Calculated properties

r²SCAN+rVV10 predicts that one NH3 molecule on free-standing nanoporous graphene (a C10 unit of two fused rings removed, 8 edge atoms each passivated by one H) (physisorbed) has a distance of its centre of mass from the sheet's mid-plane of 1.83 Å, a lateral distance of its centre of mass from the defect's centre of 0.66 Å, an angle between the line from the molecule's N to the mean of its H and the normal that points away from the sheet of 2 degrees, a Bader charge of the molecule of 0.01 e, a shortest distance from the molecule's N to the sheet's H of 2.59 Å and a shortest distance from the molecule's N to the sheet's C of 3.42 Å.